CdHgGeSe4 (space group I-4), neutral Hg vacancy, 35-atom cell, from the pure elements / r2SCAN meta-GGA / formation enthalpy 2.2 eV
tetragonal SrGaN (space group P4/nmm) / r2SCAN meta-GGA / density of electronic states g(E) within roughly 0.2 eV on either side of the Fermi level 0.164 states/eV per atom
(11-20) hexagonal BaZnSn surface (space group P6_3/mmc), 7.0 Å film / r2SCAN meta-GGA / surface energy per unit area 0.8 J m-2
cubic InGa2 (space group Fd-3m) / r2SCAN meta-GGA (remark: doubtful) / density of electronic states g(E) within roughly 0.4 eV on either side of the Fermi level 0.453 states/eV per atom